{"formula": "Ti₃InN₄", "sg": "Pm3̄m, #221", "xc": "DFT (PBEsol)", "bulk modulus [GPa]": 259}